Computed values

formula & symmetry & theory & remark & alloy formation enthalpy from the C2/c parent compounds Nb2O5 and Ta2O5 [meV per atom] \\
\hline
TaNb3O10 & P1 & WC & doubtful: it includes the strain energy of another functional's geometry & 0.529 \\